DFT results

* free pair of neutral magnesium and cesium atoms, lowest electronic state found, relative to the separate atoms: scalar-relativistic Hartree-Fock (remark: not checked against measurements) E_int at R = 0.5 Å 1253.4 eV, E_int at R = 0.6 Å 751.5 eV, E_int at R = 0.7 Å 465.7 eV, E_int at R = 0.8 Å 291.4 eV, E_int at R = 0.9 Å 188.8 eV, E_int at R = 1 Å 128.3 eV